rev-vdW-DF2 gives orthorhombic TaSiC2 [Pmm2] a density of electronic states g(E) within roughly 0.2 eV on either side of the Fermi level of 0.363 states/eV per atom and a mean Fermi velocity ⟨vF⟩ of 3.773 10⁵ m/s.
DFT-PBEsol predicts that tetragonal HgSn2Se3 [I4/mmm] has a density of electronic states g(E) within roughly 0.2 eV on either side of the Fermi level of 0.323 states/eV per atom, a shear modulus (VRH average) of 17.94 GPa, an E_VRH of 48.89 GPa, an elastic stiffness constant C11 of 88.91 GPa, an elastic stiffness constant C12 of 56.99 GPa and an elastic stiffness constant C13 of 39.59 GPa.